First-principles data

4H diamond (carbon) | DFT-PBEsol | calculated density 3.543 g/cm³ | average nearest-neighbor distance ⟨dNN⟩ 1.537 angstrom | lattice parameter along the a axis 2.507 angstrom | cell length c 8.271 angstrom | average C-site bond length (4 nearest neighbors) 1.541 angstrom [expt.: C (phase not stated): density 3.52 g/cm³ (denser of two forms listed)]
Ni3Sn2Te2 [R-3m, No. 166] | DFT-PBEsol | calculated density 8.520 g/cm³ | average nearest-neighbor distance ⟨dNN⟩ 2.567 angstrom | lattice parameter along the a axis 5.473 angstrom | cell length c 15.07 angstrom | average Te-site bond length (3 nearest neighbors) 2.453 angstrom